Calculated properties

## α-cristobalite SiO2(101) surface with 4.9 single silanol groups/nm², reaction O-WF5* + H → O-WF4* + HF (ligand's removal by a hydrogen atom; following O-H* + WF6 → O-WF5* + HF; the grafted W is bonded to one O of the surface), periodic cell with a 1.63 nm² cross section
r²SCAN+rVV10 results
zero-point correction to the activation barrier (from the adsorbed state): 0.01 eV
zero-point correction to the transition-state energy (relative to the separated reactants): 0.03 eV
zero-point correction to the reaction energy (from the separated reactants to the separated products): 0.16 eV